LDA (SIESTA, unrelaxed, basis: double-ζ polarised, transmission mesh ang: 130) gives a 6-fold supercell of the (10$\bar{1}$1) grain boundary in ruthenium containing a monovacancy at the compressed site a specific resistance of 0.4119 fΩ m².